Crystal; Space group; Case; Functional; Remark; Result
wurtzite GaN; P63mc; Cd on Ga's site next to Zn on Ga's site, charge 0, spin 1, about C1 symmetry, nucleus: Zn with 4 N at 2.00 to 2.02 Å, part of the defect, 2.02 Å from the atom with the most spin; DD-PBE0 on HSE06 geometries; -; "eQV_zz/h (⁶⁷Zn) 18.8 MHz; spin-up minus spin-down electron count in the atom's Voronoi cell 0.035 electrons"
bixbyite In2O3; Ia-3; Hf on In's site next to Zn on In's site, charge +1, spin 1/2, on the In site with 6 O at a mean 2.19 Å and the In site with 6 O at a mean 2.19 Å, about C1 symmetry, nucleus: Zn with 6 O at 2.06 to 2.31 Å, part of the defect, 2.08 Å from the atom with the most spin; HSE06 hybrid DFT; a lower, rearranged state exists; "eQV_zz/h (⁶⁷Zn) 9.45 MHz; η_EFG 0.79; spin-up minus spin-down electron count in the atom's Voronoi cell 0.011 electrons; spin-up minus spin-down s occupation in the atom's PAW sphere -0.013 electrons; atomic p spin population ρp (PAW sphere) -0.007 electrons; d-orbital spin population in the atom's PAW sphere 0.033 electrons"
wurtzite zinc(II) oxide; P6₃mc, #186; platinum replacing zinc (PtZn), charge -1, spin 1/2, about Cs symmetry, nucleus: Zn with 4 O at 1.95 to 2.02 Å, 3.73 Å from the atom with the most spin; PBEsol on HSE06 geometries; -; "eQV_zz/h (⁶⁷Zn) 9.28 MHz; spin-up minus spin-down electron count in the atom's Voronoi cell 0.011 electrons"
zinc-blende Si₀.₅Ge₀.₅; F4̄3m, #216; interstitial zinc (Znᵢ), an ordered alloy, charge +1, spin 1/2, about Td symmetry, nucleus: Zn with 4 Si at 2.50 Å and 6 Ge at 2.83 Å, part of the defect and with the most spin; HSE06 hybrid DFT; -; "eQV_zz/h (⁶⁷Zn) 0.00 MHz; spin-up minus spin-down electron count in the atom's Voronoi cell 0.221 electrons; spin-up minus spin-down s occupation in the atom's PAW sphere 0.174 electrons; atomic p spin population ρp (PAW sphere) 0.009 electrons; d-orbital spin population in the atom's PAW sphere -0.004 electrons"
IGZO; P2/m, #10; complex of interstitial fluorine and lithium replacing zinc (Fᵢ–Li_Zn), Ga and Zn ordered in rows, charge -1, spin 1/2, about C1 symmetry, nucleus: Zn with 5 O at 1.97 to 2.12 Å, 2.12 Å from the atom with the most spin; PBEsol on HSE06 geometries; -; "eQV_zz/h (⁶⁷Zn) 11.5 MHz; spin-up minus spin-down electron count in the atom's Voronoi cell 0.012 electrons"